ordered Mg0.5Zn0.5Se (R3m), Al substituting for Mg (Al_Mg) by DD-RSH-CAM => donor level (+/0) above E_v 3.54 eV, donor level (+/0) below E_c 0.04 eV
Ag2S4SiZn (Pmn2_1), S-site vacancy (V_S), site 2a: 0 0.39 0.85 by DD-RSH-CAM => transition level (2+/0) above E_v 0.81 eV, transition level (2+/0) below E_c 2.25 eV, acceptor level (0/-) above E_v 2.64 eV, acceptor level (0/-) below E_c 0.42 eV, double acceptor level (-/2-) above E_v 2.78 eV, double acceptor level (-/2-) below E_c 0.28 eV
α-quartz GeO2 (P3121), F on O's site next to a vacancy of Ge by r2SCAN (remark: F_O–v_Ge(+1) can rearrange into a lower defect; F_O–v_Ge can rearrange into a lower defect) => donor level (+/0) above E_v 1.85 eV
tetragonal scheelite bismuth orthovanadate, O-site vacancy (v_O) by HSE06 (remark: further charges may be stable) => double donor level (2+/+) above E_v 2.20 eV, double donor level (2+/+) below E_c 1.09 eV